Calculated properties

We ran HSE06 on interstitial chlorine diffusion in AlN (path: the lowest for long-range travel, charge +1) (remark: not checked against measurements) and found that its migration barrier is 1.57 eV, its ΔVm (> 0 if the migration barrier rises under compression) is 1.5 Å³, its slope of migration energy vs. tensile biaxial strain in the (001) plane is -259 meV/%, its lowest (signed) strain coefficient of the migration energy among orientations, under uniaxial tension along [100] is -124 meV/% and its largest (most positive) strain coefficient of the migration energy among orientations, under uniaxial tension along [100] is -29 meV/%.
When Zn migration by the interstitial mechanism in NiSi in Pnma (axes b < a < c) is calculated with RPBE on r²SCAN geometries (remark: not checked against measurements), the diffusion barrier along [010] is 1.27 eV, the migration energy in the (100) plane is 1.45 eV, the barrier to long-range 3D migration is 1.66 eV and the dissolution energy of Zn at the rate-limiting saddle point (reference: bulk zinc) is 3.51 eV.
We ran RPBE on the Al adatom on Al-terminated D022 Al3Ti(110) (ideal cut, lowest-energy termination) (remark: the same calculation in r2SCAN missed its lab check on pure metals' adatoms; uses lower magnetic states in which it wasn't relaxed) and found that its activation energy for migration along [1̄10] is 0.53 eV, its diffusion activation energy parallel to [1̄10], including the defect formation energy, for the stoichiometric crystal at 300 °C is 0.73 eV, its migration barrier across [1̄10] is 0.90 eV and its Ea of diffusion ⊥ [1̄10], formation energy included, stoichiometric crystal at 300 °C is 1.10 eV.
We ran PBEsol on r²SCAN geometries on cobalt diffusion by exchange with a vacancy in cubic TiN in Fm3̄m, cubic (on N's site, paired with a vacancy of N) (remark: not checked against measurements; activation energies built on it missed their lab check) and found that its barrier to long-range 3D migration is 2.55 eV and its highest saddle-point energy for solute jumps, relative to the most stable solute–vacancy pair is 1.01 eV.
When diffusion of the interstitial H in bulk θ-CuAl2 is calculated with PBEsol (remark: not checked against measurements), the migration energy is 0.01 eV.
When the tantalum vacancy at the silicon-terminated (211) face of Ta₂Si in the CuAl₂ structure (ideal cut) is calculated with r²SCAN (remark: this method missed its lab check on pure metals' adatoms; may include the magnetism of the slab's underside; uses lower magnetic states in which it wasn't relaxed; another, rearranged cut of this plane is lower; this ideal face wouldn't be stable in equilibrium), the activation energy for migration along [1̄11] is 1.80 eV and the migration barrier across [1̄11] is 3.26 eV.
When sodium diffusion by exchange with a vacancy in cubic Ta in Im3̄m, cubic (on Ta's site, paired with a vacancy of Ta) is calculated with r²SCAN (remark: not checked against measurements), the barrier to long-range 3D migration is 0.84 eV, the highest saddle-point energy for solute jumps, relative to the most stable solute–vacancy pair is 0.17 eV and the impurity–vacancy binding energy (positive if attractive) is 0.53 eV.
We ran RPBE on the aluminum–vacancy pair moving on the tungsten sublattice in W (path: the lowest for long-range travel) and found that its migration barrier is 1.88 eV.